First-principles data

Compound & System & Method & Remark & Result \\
\hline
bare tungsten(110) & reaction C3H9Si* → CH3* + C2H6Si* at a full inhibitor layer of chlorotrimethylsilane (bound by SiMe3Cl → SiC3H9* + Cl*; 2.0 per nm²), 1.48 nm² periodic slab model & optB88-vdW//r2SCAN+rVV10 & r2SCAN+rVV10 missed its lab check on layers' densities and losses & barrier height 0.70 eV \\
a-SiO$_2$ with an OH site density of 4.1 sites/nm² & Co(CO)3(NO) adsorbed on a full inhibitor layer of (dimethylamino)trimethylsilane (bound by SiMe3(NMe2) + H* → SiC3H9* + C2H7N; 2.8 per nm²), less one molecule per cell,, 1.45 nm² periodic slab model & r2SCAN+rVV10 & not checked against measurements; one patch of a glass that a learned potential made; the slab has a lower form & molecular E$_{ads}$, negative for exothermic adsorption -0.61 eV \\
bare TiN(100) & reaction [C4H9S]* + Ru(acac)2(CO)2 → [C4H9S]Ru(acac)2(CO)* + CO (Ru(acac)2(CO)2 = bis(acetylacetonato)dicarbonylruthenium) at a full inhibitor layer of butanethiol (bound by BuSH → C4H9S* + ½ H2; 5.6 per nm²), less one molecule per cell,, 1.78 nm² cell & optB88-vdW//r2SCAN+rVV10 & not checked against measurements; the reference layer relaxed to a lower form & reaction energy from the separated reactants to the separated products 2.99 eV \\
bare ruthenium(0001) & reaction Ru(EtCp)2 → C14H17Ru* + H* (by C-H scission; Ru(EtCp)2 = bis(ethylcyclopentadienyl)ruthenium) at a full inhibitor layer of CF3C2H4SH (bound by CF3C2H4SH → C3H4SF3* + ½ H2; 5.7 per nm²), 10 Pa gas pressure, 1.57 nm² cell & transition-state theory on r2SCAN+rVV10 & not checked against measurements; from a constrained structure, not a true saddle; with estimated vibrations & activation energy for reaction out of the adsorbed state from the Arrhenius equation at 250 °C 6.56 eV; log10 of the pre-exponential factor for the reaction from the adsorbed state in s⁻¹ at 250 °C 12.8; decadic logarithm of the rate coefficient in s⁻¹ for reaction out of the adsorbed state at 250 °C -50.4; log10 of the reactive sticking probability at 250 °C -64.4 \\